DFT results

GaInHfY (space group F-43m, No. 216)
functional: r2SCAN meta-GGA
DOS within ~0.2 eV of EF: 0.902 states/eV per atom
⟨vF⟩: 3.971 10⁵ m/s

WMo2 (space group P-1), +1.5% biaxial strain in the (010) plane
functional: DFT (PBEsol)
DOS within ~0.2 eV of EF: 0.582 states/eV per atom
strain energy: 10.38 meV/atom
average in-plane stress (tensile positive): 6.934 GPa

CaMgZn2Al2 (space group P-3m1), on the lattice of BaMgZn2Al2
functional: WC
DOS within ~0.2 eV of EF: 0.418 states/eV per atom

Sc2Si (space group P4/nmm, No. 129)
functional: HSE06 hybrid DFT
DOS within ~0.2 eV of EF: 0.366 states/eV per atom

Ga2BAlN3Sb (space group Pm, No. 6), on the lattice of Ga2BAlN3As
functional: DFT (PBEsol)
DOS within ~0.2 eV of EF: 0.071 states/eV per atom

MoZr2HfN4 (space group Pmmm, No. 47)
functional: HSE06 hybrid DFT
DOS within ~0.2 eV of EF: 0.297 states/eV per atom

AlRuTi (space group Cmcm, No. 63)
functional: HSE06 hybrid DFT
DOS within ~0.2 eV of EF: 0.419 states/eV per atom

MoTi2Ta2P5 (space group P-6m2, No. 187)
functional: DFT (PBEsol)
DOS within ~0.2 eV of EF: 0.672 states/eV per atom
electron spin polarization in an energy window around EF: -20.60 %
Hill shear modulus: 109.7 GPa
Young's modulus (Voigt–Reuss–Hill average): 274.5 GPa
elastic stiffness constant C11: 260.1 GPa
elastic stiffness constant C12: 105.4 GPa

vanadium aluminium carbide MAX phase (space group P63/mmc, No. 194), -1% biaxial strain in the (11-20) plane
functional: DFT-LDA
DOS within ~0.2 eV of EF: 0.531 states/eV per atom
strain energy: 3.189 meV/atom
average in-plane stress (tensile positive): -4.422 GPa

GaIn2Te3 (space group P-3m1, No. 164)
functional: DFT (PBEsol)
DOS within ~0.2 eV of EF: 0.386 states/eV per atom
polarization-averaged intraband plasma energy: 5.882 eV
ħω_p,ab: 5.896 eV
product of resistivity and electron mean free path, averaged over directions: 14.09 10⁻¹⁶ Ω m²
ρλ perpendicular to the c-axis: 13.87 10⁻¹⁶ Ω m²
ρ0λ along c: 14.55 10⁻¹⁶ Ω m²

Pd2HfMg (space group Fm-3m, No. 225)
functional: DFT (PBEsol)
DOS within ~0.2 eV of EF: 0.579 states/eV per atom
⟨vF⟩: 5.966 10⁵ m/s
Hill shear modulus: 44.31 GPa
Young's modulus (Voigt–Reuss–Hill average): 120.5 GPa
elastic stiffness constant C11: 180.5 GPa
elastic stiffness constant C12: 125.0 GPa

YAuOS (space group R-3m)
functional: r2SCAN meta-GGA
DOS within ~0.2 eV of EF: 0.157 states/eV per atom

AlNi4CuP (space group P4/mmm, No. 123), on the lattice of PdNi4AlP
functional: DFT (PBEsol)
DOS within ~0.2 eV of EF: 0.449 states/eV per atom

Al7Cu (space group P4/mmm, No. 123)
functional: vdW-DF
remark: doubtful
DOS within ~0.2 eV of EF: 0.369 states/eV per atom

Ti2CuAl3 (space group Pm)
functional: DFT (PBEsol)
remark: doubtful: it relaxed to a cell whose proportions differ from the given one's by over 8%
DOS within ~0.2 eV of EF: 0.542 states/eV per atom
Hill shear modulus: 63.23 GPa
Young's modulus (Voigt–Reuss–Hill average): 160.8 GPa
polarization-averaged intraband plasma energy: 3.420 eV
product of resistivity and electron mean free path, averaged over directions: 16.45 10⁻¹⁶ Ω m²
Poisson's ratio (Hill): 0.271

CeZrPd2Sb2 (space group P-3m1)
functional: PBEsol+SOC
remark: not the ground state
DOS within ~0.2 eV of EF: 1.848 states/eV per atom
largest atomic spin magnetic moment: 0.451 μB
maximum magnitude of the site-projected orbital moment: 0.598 μB

Mo3Ti (space group P4/mmm, No. 123)
functional: DFT (PBEsol)
DOS within ~0.2 eV of EF: 0.759 states/eV per atom
⟨vF⟩: 5.740 10⁵ m/s
polarization-averaged intraband plasma energy: 7.617 eV
ħω_p,ab: 7.560 eV
c-axis Drude plasma frequency: 7.729 eV
product of resistivity and electron mean free path, averaged over directions: 6.240 10⁻¹⁶ Ω m²

zirconium(IV) telluride (space group R-3m, No. 166)
functional: r2SCAN+D3(BJ)
DOS within ~0.2 eV of EF: 0.211 states/eV per atom
⟨vF⟩: 4.295 10⁵ m/s

Hf2WIn (space group P4/mmm)
functional: r2SCAN meta-GGA
DOS within ~0.2 eV of EF: 0.460 states/eV per atom
⟨vF⟩: 4.956 10⁵ m/s
polarization-averaged intraband plasma energy: 4.053 eV
ħω_p,ab: 4.232 eV
c-axis Drude plasma frequency: 3.668 eV
product of resistivity and electron mean free path, averaged over directions: 16.46 10⁻¹⁶ Ω m²

AgAuSc (space group I4mm, No. 107), -1% uniaxial strain along [110]
functional: HSE12s
DOS within ~0.2 eV of EF: 0.287 states/eV per atom
⟨vF⟩: 6.655 10⁵ m/s
strain energy: 1.104 meV/atom
uniaxial stress (tension positive): -1.957 GPa

Al4NiLaGe2 (space group R-3m, No. 166), +2% biaxial strain in the (0001) plane
functional: r2SCAN+rVV10
DOS within ~0.2 eV of EF: 0.217 states/eV per atom
strain energy: 9.413 meV/atom
average in-plane stress (tensile positive): 3.755 GPa

AuBaP (space group P63/mmc, No. 194)
functional: HSE06 hybrid DFT
DOS within ~0.2 eV of EF: 0.040 states/eV per atom

Ga4Sb3P (space group P-43m), -4.5% uniaxial strain along [111], other dimensions held
functional: AM05+SOC
DOS within ~0.2 eV of EF: 0.034 states/eV per atom

NiHf5 (space group P4/mmm, No. 123)
functional: optB88-vdW
DOS within ~0.2 eV of EF: 1.029 states/eV per atom

Ag2IrHf (space group P4/mmm, No. 123)
functional: DFT (PBEsol)
DOS within ~0.2 eV of EF: 0.822 states/eV per atom
⟨vF⟩: 3.297 10⁵ m/s
Hill shear modulus: 37.94 GPa
Young's modulus (Voigt–Reuss–Hill average): 106.0 GPa
elastic stiffness constant C11: 234.5 GPa
elastic stiffness constant C12: 202.3 GPa

CuLa3N (space group P4/mmm, No. 123)
functional: r2SCAN meta-GGA
remark: doubtful
DOS within ~0.2 eV of EF: 0.803 states/eV per atom

CdAgCa2 (space group P4/mmm, No. 123)
functional: r2SCAN+SOC
DOS within ~0.2 eV of EF: 0.714 states/eV per atom

PdPtBr6 (space group R-3)
functional: PBEsol+SOC
DOS within ~0.2 eV of EF: 0.820 states/eV per atom

Ni2Pt2Mo (space group C2/m, No. 12)
functional: r2SCAN meta-GGA
DOS within ~0.2 eV of EF: 0.815 states/eV per atom

Cu4Ag2Pt (space group I4/mmm, No. 139)
functional: LDA (VWN)
DOS within ~0.2 eV of EF: 0.333 states/eV per atom

Zn2V (space group P6/mmm, No. 191), on the lattice of VCu2
functional: WC
DOS within ~0.2 eV of EF: 0.949 states/eV per atom
⟨vF⟩: 3.402 10⁵ m/s
electron spin polarization in an energy window around EF: 25.60 %
largest atomic spin magnetic moment: 0.840 μB

La2AlPb (space group Amm2)
functional: HSE06 hybrid DFT
DOS within ~0.2 eV of EF: 0.792 states/eV per atom
⟨vF⟩: 2.792 10⁵ m/s
Hill shear modulus: 31.18 GPa
Young's modulus (Voigt–Reuss–Hill average): 78.46 GPa
Poisson's ratio (Hill): 0.258
polycrystalline longitudinal sound velocity: 3.771 km s⁻¹